ZrO2 (P42/nmc), at 3 GPa; DFT (PBEsol); change in volume -1.537 %